(101)-oriented SnTa2 surface (I4/mmm, tetragonal), 9.8 Å film / r2SCAN / work function: 3.34 eV